Within r2SCAN+rVV10, a 6-atom Pd cluster on bare rutile TiO2(110) (lowest flat-lying form) (remark: depends on the slab's thickness) is found to have a shortest Pd-Pd distance within the cluster of 2.50 Å, a shortest distance to a surface O atom of 2.16 Å, a net Bader charge on the cluster of 0.69 e, a net Hirshfeld spin moment on the cluster of 0.0 μB and an adhesion energy against the free cluster frozen in this shape (positive if bound) of 6.77 eV.
Within r2SCAN+rVV10, a 5-atom Pd cluster on the bare, p(2×2)-reconstructed Si(100) surface with buckled dimers (lowest flat-lying form) (remark: the flat form isn't level) is found to have a shortest Pd-Pd distance within the cluster of 2.64 Å, a shortest distance to a surface Si atom of 2.32 Å, a net Bader charge on the cluster of -2.18 e, a net Hirshfeld spin moment on the cluster of 0.0 μB and an adhesion energy against the free cluster frozen in this shape (positive if bound) of 16.76 eV.